Calculated properties

When Al on Ga's site next to a vacancy of Ga in wurtzite GaN (P63mc) (charge 0, spin 3/2, about Cs symmetry, nucleus: Ga with 4 N at 1.91 to 1.96 Å, 3.83 Å from the atom with the most spin, mean of 2 alike) is calculated with HSE06 (remark: the isotropic part lacks core polarization), the isotropic ⁶⁹Ga hyperfine coupling a is -30.6 MHz and the axial ⁶⁹Ga hyperfine coupling b (A∥ = a + 2b) is 0.36 MHz.
When a nitrogen substitutional on oxygen paired with a gallium-site vacancy in β-gallium sesquioxide (C2/m, No. 12) (charge +3, spin 1/2, on the Ga site with 4 O at a mean 1.84 Å and the O site with 3 Ga at a mean 1.91 Å, about Cs symmetry, nucleus: Ga with 5 O at 1.89 to 2.04 Å, 3.22 Å from the atom with the most spin) is calculated with DD-PBE0 on HSE06 geometries (remark: the isotropic part lacks core polarization), the isotropic ⁶⁹Ga hyperfine coupling a is 10.3 MHz and the axial ⁶⁹Ga hyperfine coupling b (A∥ = a + 2b) is 1.50 MHz.
When a nitrogen substitutional on oxygen paired with an oxygen-site vacancy in indium gallium zinc oxide (P2/m, No. 10) (Ga and Zn ordered in rows, charge 0, spin 1/2, on the O site with 2 Ga and 2 Zn at a mean 1.99 Å and the O site with 2 Ga and 2 Zn at a mean 2.03 Å, about C1 symmetry, nucleus: Ga with 4 O at 1.90 to 2.07 Å, with the most spin) is calculated with r2SCAN on HSE06 geometries (remark: this charge is never the stable one; the isotropic part lacks core polarization; in a test radical the isotropic part was over 25% off the all-electron value), the isotropic ⁶⁹Ga hyperfine coupling a is 1511 MHz and the axial ⁶⁹Ga hyperfine coupling b (A∥ = a + 2b) is 46.8 MHz.